Computed values

Formula  Case  Theory  Remark  Effective piezoelectric coefficient d33,f of a clamped film along the film normal [pm/V]
Pca2₁ Hf0.5Zr0.5O2  (011) film at -1% biaxial strain, one quasi-random Hf16Zr16O64 cell, single domain, axis 1 the long one and 3 along the polarization as counted from fluorite  r2SCAN  not checked against measurements  -1.23